Computed values

When a single Al adatom on free-standing pristine monolayer 1H-WSe2 under 6% biaxial tensile strain (at the saddle point for penetration through the sheet) is calculated with r2SCAN+rVV10, the perpendicular distance from the mid-plane of the sheet is 2.58 Å, the Bader charge on the Al atom is 1.45 e, the Al magnetic moment (Hirshfeld) is 0.44 Bohr magnetons, the net spin magnetization is 1 Bohr magnetons, the minimum Al–Se separation is 2.41 Å and the minimum Al–W separation is 2.78 Å.

When I loss from SiIOC(CH3)(CHC(CH3)(O))* to form SiOC(CH3)(CHC(CH3)(O))* + I* on PtSi(011) (Si-terminated, axis convention b < a < c) is calculated with rev-vdW-DF2 (remark: not checked against measurements), the ΔE of reaction with adsorbates at infinite separation is -0.04 eV.